Calculated properties

Hf2 N2 Ti1(001) surface (C2/m, monoclinic), 5.6 Å film by HSE06 hybrid DFT -> theoretical Eg 0.00 eV
Ni1 Ru1(11-20) surface (P3m1, trigonal), 5.3 Å film by HSE06 hybrid DFT -> theoretical Eg 0.00 eV
Hf4 Ru5 Y1(110) surface (P4/mmm, tetragonal), 6.9 Å film by HSE03 -> theoretical Eg 0.00 eV
Al1 Co1 Ti1 (P-62m, hexagonal) by r2SCAN meta-GGA -> theoretical Eg 0.00 eV
GdCu2In (Fm-3m), (110) surface, 9.3 Å film by GGA-PBEsol -> theoretical Eg 0.00 eV
Ac1 N4 V1 Zn2(100) surface (I-42m, tetragonal), 13.4 Å film by GGA-PBEsol -> theoretical Eg 0.74 eV
Y3RhIn2Al3 (P-62m) by PBEsol+DMFT -> theoretical Eg 0.00 eV
ordered Cd0.5Hg0.5Te(001) surface (Pnma, orthorhombic), 18.0 Å film by HSE12s -> theoretical Eg 1.52 eV
Cd2 Te3 Zn1(010) surface (Cc, monoclinic), 6.7 Å film by HSE06 hybrid DFT -> theoretical Eg 2.36 eV
Na2O (sodium monoxide) (P4_2/mnm, tetragonal) by r2SCAN+rVV10 -> theoretical Eg 1.49 eV
Ag5 Al1(10-10) surface (P-3m1, trigonal), 10.0 Å film by HSE06 hybrid DFT -> theoretical Eg 0.00 eV
Ag1 Ga1 Mg1 Pt1(110) surface (F-43m, cubic), 8.9 Å film by GGA-PBEsol -> theoretical Eg 0.00 eV
Cu1 In4 Pd1 (P4/mmm, tetragonal) by HSE12s -> theoretical Eg 0.00 eV
Hf1 Se6 Ta2 (C2/m, monoclinic) by r2SCAN+D3(BJ) -> theoretical Eg 0.00 eV
Cr1 Cu2 Na2 Te4(010) surface (C2/m, monoclinic), 7.9 Å film by HSE06 hybrid DFT -> theoretical Eg 0.00 eV
Nb2Rh (I4/mcm), (100) surface, 12.4 Å film by HSE06 hybrid DFT -> theoretical Eg 0.00 eV
Ba1 Se4 Ti1 Zn1(100) surface (P4/nbm, tetragonal), 8.1 Å film by HISS -> theoretical Eg 3.11 eV
B1 Ga2 N3 (Imm2, orthorhombic) by HSE12s -> theoretical Eg 4.29 eV
Cu2InAlS3Te (P1) by rVV10 -> theoretical Eg 0.59 eV
ordered Hf0.5Zr0.5S1.5Se0.5 (C2/m, monoclinic), 2D sheet, 5 layers by r2SCAN+D3(BJ) -> theoretical Eg 1.06 eV
Al4 Ni1 Rh2(0001) surface (R-3m, rhombohedral), 6.7 Å film by PBEsol+DMFT -> theoretical Eg 0.00 eV
Ti3 V1, (110) thin film, about 11 Å thick, with Zr for the outermost Ti by PBEsol+DMFT -> theoretical Eg 0.00 eV
Rh2 Si1(001) surface (Pnma, orthorhombic), 11.1 Å film by HSE06 hybrid DFT -> theoretical Eg 0.00 eV
Bi1 Pd2(10-10) surface (P-62m, hexagonal), 13.3 Å film by HSEsol -> theoretical Eg 0.00 eV [lab value: bulk Bi1 Pd2 (B8_1, P63/mmc): band gap = 0 eV (a metal, no gap)]
Al2 Mo1 Nb1 W12 (C2/m, monoclinic) by HSE06 hybrid DFT -> theoretical Eg 0.00 eV
ZrAuZn2, (110) film, about 9 Å thick, with Cd for the outermost Zn by r2SCAN meta-GGA -> theoretical Eg 0.00 eV
Cr2 Pt8 V1 (Immm, orthorhombic) by GGA-PBEsol -> theoretical Eg 0.00 eV
Sn2Te3 (C2/m) by OFR2 -> theoretical Eg 0.00 eV
Hf1 Ni1 Si2 Ti1(100) surface (I-4m2, tetragonal), 9.5 Å film by optB86b-vdW -> theoretical Eg 0.00 eV
Hf4BiAsP2 (P-6m2), (11-20) surface, 7.5 Å film by HISS -> theoretical Eg 0.00 eV
Ga2 Ir2 Mg1 Sc1, (11-20) thin film, about 9 Å thick, with Ge for the outermost Ga by HISS -> theoretical Eg 0.00 eV
In1 Ni2 Te1(100) surface (Pbcm, orthorhombic), 7.9 Å film by HSE06 hybrid DFT -> theoretical Eg 0.00 eV